We ran DFT (PBEsol) on a (010) film of TiSi2 (about 10 Å thick, with Al for the outermost Si) and found that its N(E) within ~0.2 eV of EF is 0.615 states/eV per atom.

We ran rev-vdW-DF2 on a free-standing 2D crystal of SnMgTiTe₄ in R3m, No. 160 (2 monolayers) and found that its N(E) within ~0.2 eV of EF is 0.527 states/eV per atom, its spin polarization P close to the Fermi level is 54.95 % and its maximum local spin moment is 0.507 μ_B.

We ran DFT (PBE) on the (100) surface of Co2ZrSi2 in I4/mmm (5.6 Å film) and found that its N(E) within ~0.2 eV of EF is 1.070 states/eV per atom.

We ran DFT (r2SCAN) on the (100) surface of AuCuSn8 in C222 (10.0 Å film) and found that its N(E) within ~0.2 eV of EF is 0.427 states/eV per atom.

We ran DFT (PBEsol) on a (100) film of MgPb (about 11 Å thick (on the ordered crystal's own axes)) and found that its N(E) within ~0.2 eV of EF is 0.469 states/eV per atom.

We ran DFT (PBEsol) on the (001) surface of TiSiGe in P2/c (12.0 Å film) and found that its N(E) within ~0.2 eV of EF is 0.572 states/eV per atom.

We ran DFT (PBE) on a (101)-oriented film of TiSb₂ (thickness ≈ 11 Å, Al substituted for the outermost Sb) and found that its N(E) within ~0.2 eV of EF is 0.560 states/eV per atom.

We ran rev-vdW-DF2 on a sheet of Sn2WCrS8 in Pmm2 (1 layer) and found that its N(E) within ~0.2 eV of EF is 0.420 states/eV per atom.

We ran revPBE on the (101) facet of CoNiSi₄ in P4/mmm, No. 123 (12.3-Å-thick slab) and found that its N(E) within ~0.2 eV of EF is 0.261 states/eV per atom.

When the (110) facet of Na₃Pb₂ in C2/m, No. 12 (10.1-Å-thick slab) is calculated with DFT (LDA) (remark: doubtful), the N(E) within ~0.2 eV of EF is 0.425 states/eV per atom.

We ran DFT (PBE) on a (110)-oriented film of SrAg₂ (thickness ≈ 8 Å, Al substituted for the outermost Ag) (remark: doubtful) and found that its N(E) within ~0.2 eV of EF is 0.549 states/eV per atom.

We ran DFT (PBE) on the (010) facet of VCo₂NiSi₂ in P2₁/m, No. 11 (3.5-Å-thick slab) and found that its N(E) within ~0.2 eV of EF is 0.884 states/eV per atom.

We ran PBE+D3(BJ) on SnCuO₂ in P4mm, No. 99 and found that its N(E) within ~0.2 eV of EF is 0.436 states/eV per atom and its mean Fermi speed is 3.268 10⁵ m/s.

When the (100) facet of Y₂AlSnGe₂ in C2/m, No. 12 (5.2-Å-thick slab) is calculated with AM05, the N(E) within ~0.2 eV of EF is 0.367 states/eV per atom.

We ran DFT (PBEsol) on HfVSe4 in C2/m and found that its N(E) within ~0.2 eV of EF is 0.490 states/eV per atom, its spin polarization P close to the Fermi level is 73.80 % and its maximum local spin moment is 1.502 μ_B.

When the (100) surface of MoPtNi in Imm2 (5.4 Å film) is calculated with DFT (r2SCAN), the N(E) within ~0.2 eV of EF is 0.692 states/eV per atom.

We ran DFT (LDA) on the (010) facet of ordered Ta₀.₅Nb₀.₅Al₃ in C2/m, No. 12 (9.6-Å-thick slab) and found that its N(E) within ~0.2 eV of EF is 0.446 states/eV per atom.

When the (010) surface of AgAl3 in R-3m (4.3 Å film) is calculated with DFT (PBEsol), the N(E) within ~0.2 eV of EF is 0.423 states/eV per atom.

When the (100) facet of YFe₂Si₂ in I4/mmm, No. 139 (5.9-Å-thick slab) is calculated with DFT (PBEsol) (remark: doubtful), the N(E) within ~0.2 eV of EF is 1.200 states/eV per atom.

We ran r2SCAN+SOC on Tl2WCl6 in Fm-3m and found that its N(E) within ~0.2 eV of EF is 1.048 states/eV per atom.

When the (010) facet of Ni₃Sn₃Bi in Cm, No. 8 (6.1-Å-thick slab) is calculated with DFT (r2SCAN), the N(E) within ~0.2 eV of EF is 0.600 states/eV per atom.

When PbSi₇ in R3m, No. 160 is calculated with DFT (PBEsol), the N(E) within ~0.2 eV of EF is 0.149 states/eV per atom.

When the (010) facet of MnP-type PdSi in Pnma, No. 62 (3.5-Å-thick slab) is calculated with DFT (PBE), the N(E) within ~0.2 eV of EF is 0.489 states/eV per atom.

We ran DFT (PBE) on TiCrC₂ in R3̄m, No. 166 and found that its N(E) within ~0.2 eV of EF is 0.495 states/eV per atom and its mean Fermi speed is 2.806 10⁵ m/s.

We ran DFT (PBE) on the (100) facet of ordered ReSi₀.₅Ge₀.₅ in P2₁, No. 4 (14.6-Å-thick slab) and found that its N(E) within ~0.2 eV of EF is 0.694 states/eV per atom.

We ran DFT (PBEsol) on a (100) film of FeCo2Ni2 (about 11 Å thick (on the ordered crystal's own axes), with Mn for the outermost Co) and found that its N(E) within ~0.2 eV of EF is 1.037 states/eV per atom, its spin polarization P close to the Fermi level is -62.42 % and its maximum local spin moment is 3.460 μ_B.

We ran RPBE on Li₅Mg in P6̄2m, No. 189 and found that its N(E) within ~0.2 eV of EF is 0.464 states/eV per atom.

When the (100) surface of Li2AuNiO4 in I-4m2 (10.8 Å film) is calculated with DFT (PBE), the N(E) within ~0.2 eV of EF is 0.344 states/eV per atom.

We ran DFT (PBEsol) on the (0001) facet of hexagonal close-packed Tc (8.8-Å-thick slab) and found that its N(E) within ~0.2 eV of EF is 0.702 states/eV per atom.

When the (110) facet of Li₂ZnGe in F4̄3m, No. 216 (8.6-Å-thick slab) is calculated with DFT (PBE), the N(E) within ~0.2 eV of EF is 0.101 states/eV per atom.

When the (110) facet of ordered Hf₀.₅Ti₀.₅N in P4/mmm, No. 123 (8.8-Å-thick slab) is calculated with r2SCAN+rVV10, the N(E) within ~0.2 eV of EF is 0.457 states/eV per atom.

We ran DFT (PBEsol) on a (0001) film of Mg3Au (about 13 Å thick) and found that its N(E) within ~0.2 eV of EF is 0.339 states/eV per atom.